Simulation summary

Task: estimate the DFT-r2SCAN result for wurtzite-stannite Cu2HgGeS4 (Pmn21) (at 300 K).
Answer: lattice thermal conductivity within one 100 nm grain (a) 1.1 W/(m K), lattice thermal conductivity within one 100 nm grain (b) 0.73 W/(m K) and lattice thermal conductivity within one 100 nm grain (c) 0.88 W/(m K)